Simulation summary

HSE06 on r2SCAN geometries predicts that an H atom (neighbours Zn at 1.63 Å (which has 3 O), Zn at 1.70 Å (3 O); nearest O at 2.79 and 2.89 Å) at an O vacancy holding one H (charge 0; as H on metal; the missing O was bonded to 4 Zn; nearest metals Zn at 1.8 Å, Zn at 2.2 Å, Zn at 2.8 Å, Zn at 2.9 Å and In at 3.4 Å) in amorphous In-Ga-Zn-O (In:Ga:Zn = 1:3:6) (remark: a learned potential made the glass; it may ionize in a larger cell; this form is never the stable one in HSE06) has a site-projected s spin magnetisation (PAW sphere) of 0.003 electrons.
HSE06 on r2SCAN geometries predicts that an H atom (neighbours In at 1.82 Å (which has 4 O), In at 2.01 Å (5 O); nearest O at 2.74 and 2.82 Å) at an O vacancy holding one H (charge 0; as H on metal; the missing O was bonded to 3 In; nearest metals In at 2.1 Å, In at 2.2 Å, In at 2.8 Å, In at 2.9 Å and In at 3.5 Å) in amorphous indium-zinc oxide (2:1 In:Zn) (remark: a learned potential made the glass; the structure isn't a minimum in HSE06; this form is never the stable one in HSE06) has a site-projected s spin magnetisation (PAW sphere) of 0.007 electrons.
LAK on r2SCAN geometries predicts that an In atom (neighbours O at 2.10, 2.10, 2.22, 2.23, 2.23 and 2.24 Å; nearest metal Ga at 3.02 Å; 5.2 Å from the defect) at an O vacancy holding one H (charge 0; as H on metal; the missing O was bonded to 1 In, 1 Ga and 1 Zn; nearest metals In at 2.1 Å, Zn at 2.1 Å, Ga at 3.0 Å, Ga at 3.5 Å and Zn at 3.7 Å) in amorphous InGaZnO4 of low density (4.75 g/cm³) (remark: a learned potential made the glass; this form is never the stable one in HSE06) has a site-projected s spin magnetisation (PAW sphere) of 0.002 electrons, a l = 1 projected spin population in the atom's PAW augmentation sphere of 0.002 electrons and an on-site d spin population (PAW sphere) of 0.001 electrons.
LAK on r2SCAN geometries gives a Ga atom (neighbours O at 1.81, 1.86, 1.87 and 1.92 Å; nearest metal Ga at 3.04 Å; 4.73 Å from the defect) at an O vacancy holding one H (charge 0; as H on metal; the missing O was bonded to 1 Ga and 3 Zn; nearest metals Zn at 1.8 Å, Zn at 1.9 Å, Ga at 1.9 Å, Ga at 2.9 Å and Zn at 3.0 Å) in amorphous gallium-zinc oxide (1:1 Ga:Zn) (remark: a learned potential made the glass; it may ionize in a larger cell; this form is never the stable one in HSE06) a site-projected s spin magnetisation (PAW sphere) of 0.006 electrons, a l = 1 projected spin population in the atom's PAW augmentation sphere of 0.002 electrons and an on-site d spin population (PAW sphere) of 0.001 electrons.
HSE06 on r2SCAN geometries predicts that a Ga atom (neighbours O at 1.86, 1.88 and 1.95 Å; nearest metal Zn at 2.93 Å; 1.71 Å from the defect) with the most spin in its sphere at an O vacancy with one H 2.1 Å away (charge 0; as H on metal; the missing O was bonded to 1 Ga and 3 Zn; the metals nearest to the vacant site are Ga at 1.7 Å, Zn at 2.1 Å, Zn at 2.4 Å, Zn at 2.4 Å and Zn at 3.3 Å) in amorphous gallium-zinc oxide (1:2 Ga:Zn) (remark: a learned potential made the glass; it may ionize in a larger cell; this form is never the stable one in HSE06) has a site-projected s spin magnetisation (PAW sphere) of 0.151 electrons, a l = 1 projected spin population in the atom's PAW augmentation sphere of 0.100 electrons and an on-site d spin population (PAW sphere) of 0.006 electrons.
DFT (r2SCAN) gives a Ga atom (neighbours O at 1.81, 1.87 and 1.91 Å; nearest metal Zn at 3.00 Å; 1.74 Å from the defect) with the most spin in its sphere at an O vacancy (charge +1; the missing O was bonded to 2 Ga and 1 Zn; nearest metals Ga at 1.7 Å, Ga at 1.8 Å, Zn at 2.1 Å, Zn at 3.1 Å and Ga at 3.3 Å) in amorphous gallium-zinc oxide (2:1 Ga:Zn) (remark: a learned potential made the glass; this form is never the stable one in HSE06) a site-projected s spin magnetisation (PAW sphere) of 0.085 electrons, a l = 1 projected spin population in the atom's PAW augmentation sphere of 0.085 electrons and an on-site d spin population (PAW sphere) of 0.010 electrons.
DFT (r2SCAN) predicts that a Ga atom (neighbours O at 1.85, 1.88 and 1.90 Å; nearest metal Ga at 3.07 Å; 5.88 Å from the defect) with the most spin in its sphere at an O vacancy (charge +1; the missing O was bonded to 4 Ga; nearest metals Ga at 1.8 Å, Ga at 2.0 Å, Ga at 2.2 Å, Ga at 2.4 Å and Ga at 3.0 Å) in amorphous gallium-zinc oxide (5:1 Ga:Zn) (remark: a learned potential made the glass; this form is never the stable one in HSE06) has a site-projected s spin magnetisation (PAW sphere) of 0.160 electrons, a l = 1 projected spin population in the atom's PAW augmentation sphere of 0.117 electrons and an on-site d spin population (PAW sphere) of 0.000 electrons.